Compound; System; Functional; Remark; ΔE_des for removal of both gas-phase products [eV]
α-cristobalite SiO2(101) with 4.9 NH2 per nm²; "etch step (*O)SiF3 + HF(g) + HF(g) → *OH + HF(g) + SiF4(g) (HF breaking the last Si-O back bond, with a second HF as the proton's relay; once the site has reacted with 2 HF), 1.63 nm² cell"; HSE06-D3(BJ)//r2SCAN+rVV10 with a ωB97M-V cluster correction; "not checked against measurements; a better way to the gas may need less; the surface is metastable, as it has a lower form"; 1.06
hydroxylated monoclinic ZrO2(-111), with 2.3 terminal OH, 2.3 bridging OH and 2.3 H2O per nm²; etch step *Zr + *OH + HF(g) + H2O(g) → *Zr-F + H2O(g) + H2O(g) (HF turning OH into H2O, with H2O as the proton's relay), 1.33 nm² cell; r2SCAN+rVV10; "not checked against measurements; a better way to the gas may need less"; 1.91